Calculated properties

| crystal | space group | system | theory | remark | result |
|---|---|---|---|---|---|
| BeCdSe₂ | Pmc2₁, orthorhombic | As at the Se position (As(Se)) (site 1 of 2), site fraction 1/16 | DFT (PBEsol) | - | lattice constant a 3.823 angstrom; cell length b 6.979 angstrom; c-axis lattice parameter 6.531 angstrom; mean dopant–neighbour distance over the 2 closest atoms 2.244 angstrom; change in average atomic volume -0.338 % |
| Rb₂Au₆SnSi | R3m, rhombohedral | - | TM | - | mean atomic volume 25 Å^3/atom |
| InAlSe₃ | Cc, monoclinic | Ge at the In position (Ge(In)), site fraction 1/6 | r2SCAN+D3(BJ)-ATM | - | net spin magnetisation per cell 0.917 Bohr magnetons; largest local spin magnetic moment μ_spin 0.177 Bohr magnetons |
| CdI2 | P-3m1 | sheet, 4 layers | mBEEF | - | effective mass of electrons 0.52 m_0 |
| Y₃InS(100) | Cmcm, orthorhombic | slab thickness = 7.8 Å | DFT (PBEsol) | - | electron work function 3.0 eV |
| Co6NiGe4 | P3m1 | neutral Co vacancy (site 5 of 6), 33-atom cell, from the pure elements | DFT (PBEsol) | - | E_form -0.2 eV |
| Ta2Nb4As3P3 | C2 | neutral As-on-Nb antisite (site 3 of 3), 36-atom cell, from the pure elements | MS1 | doubtful: it includes the strain energy of another functional's geometry | E_form 4.5 eV |
| CoNi2InSb | P-6m2 | neutral Sb vacancy, 30-atom cell, from the pure elements | DFT (PBEsol) | - | E_form 2.1 eV |
| Sc₅N₄ | R-3m, rhombohedral | P at the N position (P(N)) (site 1 of 2), 25% P-doped | r2SCAN meta-GGA | - | lattice constant a 3.308 angstrom; c-axis lattice parameter 41.15 angstrom; mean dopant–neighbour distance over the 6 closest atoms 2.533 angstrom; change in average atomic volume 11.70 % |
| tetradymite-type Bi₂Te₂Se | R-3m | Ir substitutional on Bi, 1 in 14 | r2SCAN+rVV10 | - | lattice constant a 4.278 angstrom; c-axis lattice parameter 30.62 angstrom; mean dopant–neighbour distance over the 6 closest atoms 2.630 angstrom; change in average atomic volume -1.917 % |
| Cd₂Sn₂AsSb₃ | C2, monoclinic | neutral interstitial He atom (Heᵢ), relative to the pure elements, supercell of 32 atoms | SG4 | doubtful: it includes the strain energy of another functional's geometry | E_form 0.4 eV |
| Mg₆Cd₉Bi₂Se₁₃ | P1, triclinic | near configuration | DFT (PBEsol) | doubtful: the reference from which the result counts may be unsound | E(pair) − E(isolated defects) -1.027 eV |